formula; system; method; remark; Arrhenius parameter Ea for the rate constant from the adsorbed state at 400 °C [eV]; log10 of the forward rate constant from the adsorbed state (s⁻¹) at 400 °C; log10 of the back-reaction rate constant in s⁻¹ at 400 °C; log10 of the reaction probability per surface collision at 400 °C
Cu₂O(100) with 5.6×10¹⁴ cm⁻² bridging OH (copper native oxide model); "reaction O-H* + MoCl5 → O-MoCl4* + HCl at a full inhibitor layer of bis(dimethylamino)dimethylsilane (bound by SiMe2(NMe2)2 + H* → SiC4H12N* + C2H7N; 1.4 per nm²), less one molecule per cell,, A = 1.43 nm², P = 10 Pa"; transition-state theory on optB88-vdW//r2SCAN+rVV10; "not checked against measurements; with estimated vibrations"; 0.53; 9.2; 9.7; 0.0